crystal  space group  case  method  calculated band gap [eV]  experimental value
ordered AlP0.25As0.5Sb0.25  Pmm2  uniaxial [001] strain of -1%  HSE06@PBE  1.61  -
LaBr2  -  isolated sheet, both in-plane lattice constants changed by +4%  GGA-PBE  0.00  -
AgSbTe2  R-3m  -  r²SCAN  0.00  AgSbTe2 (Fm-3m): band gap = 0.01 eV (very narrow gap, indirect)
ZrPbO3  Amm2  -  HSE06@PBE  3.68  -
ordered Si3.5Ge1.5C2  R3m  ε_biax = -1.5% in the (0001) plane  GGA-PBE  0.00  -
Ru2YP2  I4/mmm  uniaxial [001] strain of +2%  r2SCAN+SOC  0.00  -
TiSiO4  Cc  -  GGA-PBE  3.84  -
Ti3SrBa2O9  Pmm2  +2% strain along the [010] axis, no transverse cell relaxation  r²SCAN  2.21  -